First-principles data

hexagonal ScSiCN in P63mc
functional: DFT-r2SCAN
shear modulus: 137 GPa
Young's modulus: 334 GPa

hexagonal Ru3H in P6322
functional: DFT-r2SCAN
shear modulus: 183 GPa
Young's modulus: 463 GPa

tetragonal ZnCo2Ti8C8 in I4/mmm
functional: DFT-r2SCAN
shear modulus: 153 GPa
Young's modulus: 377 GPa

NaCdP in P63/mmc
functional: DFT-r2SCAN
shear modulus: 21 GPa
Young's modulus: 52 GPa